DFT-r2SCAN run on BaMo2O7 [P-1] finished: ΔEf = -2.4 eV atom⁻¹
DFT-r2SCAN run on Mg2ScN2H [P-3m1, no. 164] finished: ΔEf = -1.1 eV atom⁻¹
r2SCAN+U run on CoRuO2(BO3) [P21] finished: ΔEf = -1.7 eV atom⁻¹
DFT-r2SCAN run on GeSiON2 [Cm, no. 8] finished: ΔEf = -1.2 eV atom⁻¹
r2SCAN+rVV10 run on Al2MoSe4 [P1] finished: ΔEf = -0.8 eV atom⁻¹
DFT-r2SCAN run on aluminum antimonate (AlSbO4) [R32, no. 155] finished: ΔEf = -2.0 eV atom⁻¹
DFT-r2SCAN run on Ti5Fe2SiC5 [P4/mmm, no. 123] finished: ΔEf = -0.8 eV atom⁻¹
r2SCAN+U run on Au2Ti2O5 [C2/m, no. 12], spin polarization neglected finished: ΔEf = -2.2 eV atom⁻¹
DFT-r2SCAN run on In4WO5 [C2/m, no. 12] finished: ΔEf = -1.5 eV atom⁻¹
DFT-r2SCAN run on monoclinic lead phosphate finished: ΔEf = -2.1 eV atom⁻¹ [experimental value: formation enthalpy = -620.3 kcal/mol (single crystal, 298 K)]
r2SCAN+rVV10 run on CoGa2Se3 [C2/m, no. 12] finished: ΔEf = -0.5 eV atom⁻¹
r2SCAN+rVV10 run on metaboric acid (HBO2) [P32, no. 145] finished: ΔEf = -2.0 eV atom⁻¹ [experimental value: HBO2 (phase not stated): formation enthalpy = -794.25 kJ/mol (298.15 K)]
DFT-r2SCAN run on Ti2Ga2N [R-3m, no. 166] finished: ΔEf = -1.0 eV atom⁻¹
DFT-r2SCAN run on 3R-AgScO2 finished: ΔEf = -2.5 eV atom⁻¹
DFT-r2SCAN run on BaMg2Sn [I4/mmm, no. 139] finished: ΔEf = -0.3 eV atom⁻¹
DFT-r2SCAN run on LiMgGaAlPbBi [Pm, no. 6] finished: ΔEf = -0.2 eV atom⁻¹